{"formula": "VS2", "sg": "Cmce, orthorhombic", "case": "two-dimensional crystal, 1-layer slab", "xc": "DFT (LDA)", "net magnetization [Bohr magnetons per atom]": 0.01}
{"formula": "ScIrCoSn", "sg": "F-43m, cubic", "xc": "DFT-r2SCAN", "average DOS within approximately ±0.2 eV of the Fermi level [states/eV per atom]": 0.308, "mean Fermi velocity ⟨vF⟩ [10⁵ m/s]": 5.565, "near-EF spin polarization [%]": 65.87, "maximum local spin moment [μB]": 1.395}
{"formula": "Ru3CuAl2", "sg": "P-3m1", "case": "(11-20) surface, 4.2 Å film", "xc": "DFT-r2SCAN", "work function [eV]": 4.63}
{"formula": "Ta5MoIr6", "sg": "Cm", "case": "close pair", "xc": "r2SCAN+SOC", "average DOS within approximately ±0.4 eV of the Fermi level [states/eV per atom]": 0.701}
{"formula": "CaBi2O4", "sg": "C2/m, monoclinic", "case": "Mg-on-Bi substitution (Mg_Bi), 1/8 substitution", "xc": "DFT-r2SCAN", "substitution energy [eV]": -0.88}
{"formula": "Ti10Ge3Si3", "sg": "Amm2", "case": "Sb substituting for Si (site 2 of 2), 1 in 6", "xc": "r2SCAN+SOC", "remark": "doubtful: it includes the strain energy of another functional's geometry", "substitution energy [eV]": 0.82}
{"formula": "Ni2SnSb", "sg": "P-6m2, hexagonal", "xc": "DFT-HSE06", "average DOS within approximately ±0.4 eV of the Fermi level [states/eV per atom]": 0.374}
{"formula": "Nb3Si2", "sg": "P4/mbm, tetragonal", "xc": "r2SCAN+SOC", "average DOS within approximately ±0.2 eV of the Fermi level [states/eV per atom]": 0.598}
{"formula": "MnPd12Au3", "sg": "P4/mmm", "case": "neutral Au vacancy (site 2 of 2), 32-atom cell", "xc": "DFT-PBEsol", "remark": "doubtful", "net μ_spin per cell [μB]": 9.529}
{"formula": "Pt", "sg": "Fm-3m", "xc": "r2SCAN+rVV10", "average DOS within approximately ±0.4 eV of the Fermi level [states/eV per atom]": 1.452}
{"formula": "BaNi2Si", "sg": "P63/mmc", "xc": "DFT-r2SCAN", "theoretical energy band gap [eV]": 0.00}
{"formula": "HgZnSSe", "sg": "P222_1, orthorhombic", "xc": "TM", "theoretical widest gap in the density of states around EF [eV]": 0.372, "theoretical highest occupied to lowest unoccupied eigenvalue gap [eV]": 0.372}
{"formula": "AgCuAl2Se4", "sg": "I-42m, tetragonal", "xc": "DFT-PBEsol", "remark": "without LO-TO splitting", "highest-frequency Γ mode without LO–TO splitting [cm⁻¹]": 377}
{"formula": "YUO4", "sg": "I4_1/amd, tetragonal", "case": "neutral interstitial Li (Li_i), 24-atom cell, μi = μi(pure element)", "xc": "SevenNet-0 (machine-learned potential)", "formation energy [eV]": 0.41}
{"formula": "SrZnSbF", "sg": "P4/nmm, tetragonal", "xc": "HSE12", "theoretical widest gap in the density of states around EF [eV]": 0.798, "theoretical highest occupied to lowest unoccupied eigenvalue gap [eV]": 0.798}
{"formula": "L12 PdCu3", "sg": "Pm-3m", "case": "Sc substituting for Pd, 1 in 8", "xc": "DFT-PBEsol", "average DOS within approximately ±0.4 eV of the Fermi level [states/eV per atom]": 0.373}